DFT results

Formula	Symmetry	Case	Functional	Remark	a_iso(¹¹⁹Sn) [MHz]	¹¹⁹Sn dipolar hyperfine coupling T (A∥ = a_iso + 2T) [MHz]
rutile SnO2	P42/mnm, No. 136	iridium-on-tin substitution, charge +1, spin 1, about D2h symmetry, nucleus: Sn with 6 O at 2.06 to 2.12 Å, 3.73 Å from the atom with the most spin, mean of 4 alike	DFT-HSE06	the isotropic part lacks core polarization	14.1	0.40